Simulation summary

Within r²SCAN+rVV10, PuAg2Na2Te4 (C2/m) is found to have a shortest Ag–Te bond length of 2.80 Å, a shortest Pu–Te bond length of 3.07 Å and a shortest Na–Te bond length of 3.21 Å.
Mg6Ca7Si14 (P6/mmm) was studied in DFT (r2SCAN), where its density of states at the Fermi level equals 0.14 per eV per atom.
ZnCuZr4 (P4/mmm) was studied in DFT (r2SCAN), where its density of states at the Fermi level equals 0.79 per eV per atom.
CrOF (P21/c) was studied in hybrid DFT (HSE06), where its theoretical energy band gap equals 4.03 eV.
Within r²SCAN+rVV10, C11H9N3O2S (P21) is found to have a S-site V_zz of 16.4 ×10²¹ V/m², a S quadrupolar asymmetry parameter η_Q of 0.56, a S quadrupolar coupling constant C_Q (absolute value) of 27.5 MHz and a highest S NQR frequency of 14.4 MHz.
Cr14MoV (Cmmm) was studied in DFT (r2SCAN), where its 3d-projected local density of states at the Fermi level per eV per vanadium atom equals 0.35, its 4d-projected local density of states at the Fermi level per eV per molybdenum atom equals 0.17 and its 3d-projected local density of states at the Fermi level per eV per chromium atom equals 0.098.
Ta2SeS2 (P21/m) was studied in DFT (r2SCAN), where its mean interband ε″ (800–2500 nm) equals 15.
Zn5AgRh2Mg2 (P4/mbm) was studied in DFT (r2SCAN), where its formation enthalpy equals -0.29 eV per atom.
Within DFT (r2SCAN), PtSrP (P-6m2) is found to have an interband imaginary permittivity ε″ at 3 eV of 3.3 and an interband imaginary permittivity ε″ at 5 eV of 6.6.
FeBON (P4/nmm) was studied in DFT (r2SCAN), where its O-site V_zz equals -6.44 ×10²¹ V/m², its O quadrupolar asymmetry parameter η_Q equals 0.00, its O quadrupolar coupling constant C_Q (absolute value) equals 3.99 MHz, its highest O NQR frequency equals 1.20 MHz, its N-site V_zz equals -0.13 ×10²¹ V/m² and its N quadrupolar asymmetry parameter η_Q equals 0.00.
ZnLaFrTe3 (Cmcm) was studied in r²SCAN+rVV10, where its occupied Te 5s band center relative to the valence band maximum equals -10.15 eV, its n(Te 5p) per atom summed over filled states equals 4.8 and its occupied Te 5p band center relative to the valence band maximum equals -1.49 eV.
Within DFT (r2SCAN), ScVP (Pnma) is found to have a Sc-site V_zz of -0.95 ×10²¹ V/m², a Sc quadrupolar asymmetry parameter η_Q of 0.95, a Sc quadrupolar coupling constant C_Q (absolute value) of 5.06 MHz, a highest Sc NQR frequency of 0.978 MHz, a V-site V_zz of -2.43 ×10²¹ V/m² and a V quadrupolar asymmetry parameter η_Q of 0.49.